Computed values

- RbKHgTe (F-43m): AM05 stiffness matrix element C44 13.97 GPa, Poisson's ratio (Hill) 0.257, longitudinal sound velocity vl (polycrystalline) 2.480 km s⁻¹, polycrystalline shear wave velocity 1.418 km s⁻¹, ΘD (elastic) 141.5 K
- hexagonal LiCsS (P6₃/mmc): PET-OMAD-S (machine-learned potential) stiffness matrix element C44 16.78 GPa, Poisson's ratio (Hill) 0.285, longitudinal sound velocity vl (polycrystalline) 3.314 km s⁻¹, polycrystalline shear wave velocity 1.819 km s⁻¹, ΘD (elastic) 202.3 K
- Cd2Zn2SeTe3 (P-4m2): MACE-MPA-0 (machine-learned potential) stiffness matrix element C44 21.85 GPa, Poisson's ratio (Hill) 0.331, longitudinal sound velocity vl (polycrystalline) 3.433 km s⁻¹, polycrystalline shear wave velocity 1.726 km s⁻¹, ΘD (elastic) 182.5 K
- cubic RuZrLiSb (F4̄3m): GGA-PBEsol stiffness matrix element C44 92.70 GPa, Poisson's ratio (Hill) 0.284, longitudinal sound velocity vl (polycrystalline) 5.464 km s⁻¹, polycrystalline shear wave velocity 3.000 km s⁻¹, ΘD (elastic) 393.2 K